First-principles data

[r²SCAN] cubic Lu2Ge2O7: electric field gradient Vzz at Lu = -29.2 ×10²¹ V/m², (Vxx − Vyy)/Vzz at the Lu site = 0.00, Lu quadrupolar coupling constant CQ (absolute value) = 2462 MHz, highest nuclear quadrupole resonance frequency of lutetium = 528 MHz, electric field gradient Vzz at Ge = 1.89 ×10²¹ V/m², (Vxx − Vyy)/Vzz at the Ge site = 0.00
[r²SCAN] Ga2IrNiCo2Fe2 (space group No. 115): slope of ln(magnetic moment) vs. ln(volume) = 0.45, bulk modulus B = 198 GPa
[r²SCAN] GaCrNb (space group No. 38): avg. Bader vol. (Nb) = 16.5 Å3, avg. Bader vol. (Cr) = 13.1 Å3, avg. Bader vol. (Ga) = 15.6 Å3
[r²SCAN+rVV10] PuAg2NaCl6 (space group No. 148): ΔEf = -1.66 eV/atom
[r²SCAN] Ag7YF12 (space group No. 2): electric field gradient Vzz at Y = 7.06 ×10²¹ V/m², (Vxx − Vyy)/Vzz at the Y site = 0.39
[r²SCAN] Sn3Au4Sr2Ge (space group No. 115): average net Bader charge per Sr atom = 1.45 e, average net Bader charge per Au atom = -0.99 e, average net Bader charge per Sn atom = 0.33 e, average net Bader charge per Ge atom = 0.05 e
[r²SCAN+U+rVV10] Ti3TeCl7 (space group P3m1): in-plane (ab) electron effective mass = 3.9 m_e, effective electron mass in the c direction = 30 m_e
[r²SCAN] MoY2Ra3O9 (space group No. 164): formation energy relative to the convex hull = 0.0 meV atom⁻¹, cohesive energy per atom = 6.05 eV/atom, density ρ = 7.60 g/cm^3, formation energy with SOC = -3.131 eV/atom
[HSE] SrMoO3(HAsO4)·H2O (space group No. 15): calculated bandgap = 4.78 eV
[r²SCAN] VTi10Sb5 (space group No. 97), Mössbauer hyperfine parameters of 121Sb: average Mössbauer isomer shift (IS) referenced to InSb = 2.31 mm/s
[r²SCAN shifted to the HSE06 gap with spin–orbit coupling] Na5I4Br (space group No. 139): refractive index in the long-wavelength limit = 1.82, ion-clamped dielectric constant = 3.31, refractive index at a wavelength of 589 nm = 1.87, Δn (long-wavelength limit) = 0.001, Δn(589 nm) = 0.001, Abbe number = 26
[r²SCAN] GaPtMgCa (space group No. 38) (remark: metallic, and in good metals electrons carry most of the heat): Pugh's ratio B/G = 2.17, longitudinal wave velocity = 3.88 km/s, transverse sound velocity = 2.07 km/s, mean sound speed = 2.31 km/s, Debye temperature = 251 K, minimum lattice thermal conductivity = 0.59 W m⁻¹ K⁻¹
[r²SCAN+rVV10 shifted to the HSE06 gap] AgSbS2 (space group No. 11): refractive index in the long-wavelength limit = 3.28, ion-clamped dielectric constant = 10.8, refractive index at a wavelength of 589 nm = 4.06, Δn (long-wavelength limit) = 0.375, Δn(589 nm) = 0.933, photon energy at which the direct absorption coefficient reaches 1 μm⁻¹ = 1.80 eV [experiment: AgSbS2 (miargyrite, C2/c): size of the birefringence 0.45 (at 589 nm)]
[r²SCAN] InAu3Ca2 (space group No. 69): ħω_p (intraband, unscreened) = 5.04 eV, smallest principal value of unscreened ħω_p = 4.93 eV, first (lowest) plasmon energy = 11.01 eV, −ε′/ε″ (633 nm) = 1.0, solar-weighted absorptance of an optically thick sample = 32 %, fraction of daylight transmitted by a 10-nm-thick film = 44 %
[r²SCAN+rVV10 shifted to the HSE06 gap] CH5N3 (space group No. 19): refractive index in the long-wavelength limit = 1.67, ion-clamped dielectric constant = 2.78, refractive index at a wavelength of 589 nm = 1.69, Δn (long-wavelength limit) = 0.178, Δn(589 nm) = 0.192, Abbe number = 45
[r²SCAN] In2Au8Ag3 (space group No. 65): plasma frequency ωp = 6.18 eV, root-mean-square Fermi velocity = 9.96 ×10⁵ m/s, ρ·λ = 14.0 ×10⁻¹⁶ Ω m², lowest free-carrier plasma energy = 5.90 eV, largest principal plasma frequency = 6.41 eV, ρ × λ (best axis) = 13.3 ×10⁻¹⁶ Ω m²
[r²SCAN+U] NaNiHP2O7 (space group P-1): hole effective mass at 16° from [101] = 16 m_e, hole effective mass at 13° from the normal to the ac plane = 48 m_e
[r²SCAN] ZrSbSe (space group No. 71): DOS at EF with SOC = 0.14 per eV per atom
[r²SCAN+rVV10 shifted to the HSE06 gap] C26H34Cl4NOPPd (space group P1): photon energy at which the direct absorption coefficient reaches 1 μm⁻¹ = 3.67 eV, calculated optical absorption onset relative to Eg = 0.02 eV, photon energy at which the direct absorption coefficient reaches 10 μm⁻¹ = 3.97 eV, α_dir(589 nm) = 0.00 per μm, limiting efficiency of a 0.5-micrometre-thick solar cell based on the direct absorption spectrum = 0.4 %
[r²SCAN] IrNi4Fe3 (space group No. 12): stiffness coefficient c11 = 356 GPa, stiffness coefficient c12 = 170 GPa, stiffness coefficient c13 = 127 GPa, stiffness coefficient c22 = 272 GPa, stiffness coefficient c23 = 190 GPa, stiffness coefficient c33 = 335 GPa
[r²SCAN+U shifted to the HSE06 gap] Cr2Te4O11 (space group P21/c): refractive index at 589 nm in a direction 30° from the a axis = 2.06, refractive index for 589 nm light polarised parallel to the b-axis = 2.12, refractive index at 21° from [001] at a wavelength of 589 nm = 2.16
[r²SCAN] Nb11Al2K4O20F (space group No. 139): electron effective mass mn* (density of states) = 7.4 m_e, NC (300 K) = 5.1e+20 cm⁻³, E_CB2 − E_CB1 = 0.01 eV, mh* = 4.1 m_e, hole density-of-states effective mass = 7.5 m_e, valence-band effective DOS at 300 K = 5.2e+20 cm⁻³
[r²SCAN+rVV10] UTe2I2 (space group No. 12): avg. Bader vol. (U) = 21.6 Å3, avg. Bader vol. (Te) = 40.9 Å3, avg. Bader vol. (I) = 44.2 Å3
[r²SCAN] ZrTaNb2 (space group P4/mmm): plasma frequency ωp = 6.76 eV, root-mean-square Fermi velocity = 4.62 ×10⁵ m/s, ρ·λ = 5.29 ×10⁻¹⁶ Ω m², lowest free-carrier plasma energy = 5.85 eV, largest principal plasma frequency = 7.16 eV, ρ × λ (best axis) = 4.66 ×10⁻¹⁶ Ω m²